[hybrid DFT (HSE06)] m-ZrO2, C_{O}–V_{O}, charge -1, spin 1/2, on the O site with 4 Zr at a mean 2.21 Å and the O site with 3 Zr at a mean 2.09 Å, about C1 symmetry, nucleus: Zr with 5 O at 2.07 to 2.32 Å and 1 C at 2.10 Å, 3.47 Å from the atom with the most spin (remark: hardly checked against measurements for such a metal; much of the isotropic part may be the PAW potential's error; the isotropic part is numerically unsure by about 3 MHz; the orbital term is left out, and may be large; the isotropic part lacks core polarization): isotropic ⁹¹Zr hyperfine coupling a = -1.82 MHz
[DD-PBE0 on HSE06 geometries] HfZrO4 in Pc, no. 7, N_{i}, polar orthorhombic phase, Hf and Zr in alternate (001) planes, charge -2, spin 1/2, about C1 symmetry, nucleus: Zr with 1 N at 2.11 Å and 7 O at 2.14 to 2.61 Å, 2.11 Å from the atom with the most spin (remark: this charge is never the stable one; the isotropic part is numerically unsure by about 3 MHz; the isotropic part lacks core polarization): isotropic ⁹¹Zr hyperfine coupling a = 12.5 MHz
[r²SCAN on HSE06 geometries] ZrSiO4 in I41/amd, no. 141, V_{Si}, charge -1, spin 1/2, about C1 symmetry, nucleus: Zr with 8 O at 1.98 to 2.39 Å, 3.21 Å from the atom with the most spin (remark: the state is in doubt; the isotropic part is numerically unsure by about 3 MHz; the isotropic part lacks core polarization; in a test radical the isotropic part was over 25% off the all-electron value): isotropic ⁹¹Zr hyperfine coupling a = 3.83 MHz
[hybrid DFT (HSE06)] diamond cubic Si in Fd-3m, interstitial Zr, charge +1, spin 3/2, about Td symmetry, nucleus: Zr with 10 Si at 2.52 to 2.81 Å, part of the defect and with the most spin (remark: hardly checked against measurements for such a metal; much of the isotropic part may be the PAW potential's error; the isotropic part is numerically unsure by about 3 MHz; the orbital term is left out, and may be large; the isotropic part lacks core polarization): isotropic ⁹¹Zr hyperfine coupling a = 26.1 MHz
[DD-PBE0 on HSE06 geometries] alpha-quartz SiO2 in P3221, Zr on Si's site next to interstitial O, charge +2, spin 1, about C1 symmetry, nucleus: Zr with 5 O at 1.89 to 2.36 Å, part of the defect, 3.45 Å from the atom with the most spin (remark: the isotropic part is numerically unsure by about 3 MHz; the isotropic part lacks core polarization): isotropic ⁹¹Zr hyperfine coupling a = 0.25 MHz